Simulation summary

Calculations on cleavage of iodine from surface-bound SiHI, with SiH and I both staying adsorbed, on tetragonal WSi2(112) terminated by silicon with harmonic transition-state theory on rev-vdW-DF2 (remark: this method missed its lab check on barriers; no saddle was found on the path) yield a lg(k_fwd/s⁻¹) at 200 °C of 12.1, a lg(k_fwd/s⁻¹) at 300 °C of 12.4, a lg(k_fwd/s⁻¹) at 400 °C of 12.6 and a log10 of the reverse rate coefficient in s⁻¹ per surface site at 300 °C, for unit coverages of the reacting species of 9.6.
With ωB97X-D3(BJ), we obtain for the gas-phase oxidative addition of H2O to PtCl2(CO)2 to form PtH(OH)Cl2(CO)2 a Hirshfeld atomic charge q(Pt) in the product of 0.49 e.
With RPBE-D3//r²SCAN+rVV10, we obtain for EtCOOH adsorbed on bare monoclinic WO3(001) (0.92 intact molecules per nm²) an adsorption energy, negative when adsorption is favourable of -0.94 eV.
Calculations on a near-interface oxygen vacancy at SiO2/4H-SiC(11-20) (at a depth of 3.1 Å in amorphous SiO2 from interface 1, 2-fold coordinated by Si) with TASK (remark: one site in one model; shallow levels aren't counted) yield a charge state of lowest formation energy for E_F from E_v to E_c of 4H-SiC of 0.00 e.
Calculations on O-vacancy defect in a-In-Ga-Zn-O of metal composition In:Ga:Zn = 2:1:3 (atomic) (162-atom model no. 3) with HISS (remark: a learned potential made the glass; not checked against measurements; a lower path may be missing) yield a long-range migration barrier from the lowest-energy site, charge state +2 of 1.48 eV.
Calculations on the reaction EtOH → OEt* + H* (by O-H scission, opening one of the surface's Si-Si bonds; EtOH = ethanol) on H-terminated Si(100)-(2×1), one H per surface dimer atom (A = 1.18 nm², P = 10 Pa) with transition-state theory on r²SCAN+rVV10 (remark: this method missed its lab check on sticking probabilities) yield a log10 of the net rate per site in s⁻¹ at 150 °C, ignoring competing reactions of -9.7, a log10 of the net rate per site in s⁻¹ at 250 °C, ignoring competing reactions of -7.8, a log10 of the net rate per site in s⁻¹ at 350 °C, ignoring competing reactions of -6.4 and a log10 of the net rate per site in s⁻¹ at 450 °C, ignoring competing reactions of -5.9.
With r²SCAN+rVV10, we obtain for a surface Hf atom (bonded to 6 O, and to Cl of the adsorbate; 3.2 Å below the adsorbate-free surface's top heavy atom) beside intact adsorbed TiCl4 on amorphous HfO2 with 6.7 OH groups/nm² (surface concentration Γ = 0.84 nm⁻²) (remark: one small patch, and a learned potential made the glass; a bond of the surface opens) a minimum Hf–O bond length of 2.00 Å, a longest Hf–O bond of 2.27 Å and a d(Hf–Cl_ads) of 2.65 Å.
Calculations on an ordered monolayer of the phosphonic acid C4H11O3P (R-PO(OH)2 → RPO3H* + ½ H2, R = butyl) on bare Cu(100) (5.26 molecules per nm², 2 per cell) with r²SCAN+rVV10 on rev-vdW-DF2 geometries (remark: not checked against measurements; a proton has passed between the heads, so the equation gives their average form) yield an energy change per molecule on reaction of the gas with the uncoated surface (negative if energy is released) of -2.27 eV.